Calculations on Bi adatom defect on a suspended 1T-PtS₂ monolayer with hybrid DFT (HSE06) (remark: such sites, shapes and spins missed their lab check) yield a shortest Bi–S bond length, charge state -1 of 2.42 angstrom and a Bader charge of Bi for the defect in charge state -1 of 0.95 e.